[PBEsol on HSE06 geometries] alpha-GaN, nearest-neighbor B_Ga–Fe_Ga pair, charge 0, spin 5/2, about C1 symmetry, nucleus: Fe with 4 N at 1.95 to 2.02 Å, part of the defect and with the most spin (remark: transition-metal guests' couplings missed their lab check; the orbital term is left out, and may be large): ⁵⁷Fe Fermi contact coupling = -11.1 MHz, anisotropic ⁵⁷Fe hyperfine coupling constant b (A∥ = a + 2b) = -0.21 MHz